Calculated properties

[DFT-PBE] (10-10) AgLiCl2 surface (R-3m, rhombohedral), thickness t = 5.4 Å: conduction band minimum below the vacuum level = 3.44 eV
[HSE06+D3(BJ)] (11-20) ordered Ga0.75Al0.25P0.5As0.5 surface (R3m, rhombohedral), thickness t = 9.8 Å: conduction band minimum below the vacuum level = 4.19 eV
[PBEsol+D3(BJ)] (11-20) ordered GaP0.6As0.4 surface (R3m, rhombohedral), thickness t = 7.9 Å: conduction band minimum below the vacuum level = 4.09 eV
[PBE+D3(BJ)] ordered WS0.5Se1.5 (C2/m, monoclinic), two-dimensional structure, 1L (remark: doubtful): conduction band minimum below the vacuum level = 3.36 eV